rev-vdW-DF2 run on reaction MoO2(acac)2* → MoO2(CH3C(O)CC(CH3)O)(acac)* + H* on Mo(110) precovered with 9.1 NH per nm², 1.75 nm² cell, acac: acetylacetonate (remark: the layer has a lower arrangement that the search missed; the layer rearranges into a higher form than its reference, and a lower one may exist) finished: C-H distance in the transition state (breaking bond) = 1.60 Å, magnitude of the transition state's imaginary frequency (rigid slab) = 1103 cm-1, net Bader charge on the adsorbate in the transition state = -2.87 e, zero-point correction to the forward barrier = -0.15 eV
rev-vdW-DF2 run on the reaction Ru(C2H5)Cp(CO)2* → Ru(CH3CH)Cp(CO)2* + H* on Ru(10-15) precovered with 8.9 CO per nm², 1.69 nm² cell finished: C-H distance in the transition state (breaking bond) = 1.48 Å, magnitude of the transition state's imaginary frequency (rigid slab) = 671 cm-1, net Bader charge on the adsorbate in the transition state = -0.45 e, zero-point correction to the forward barrier = -0.16 eV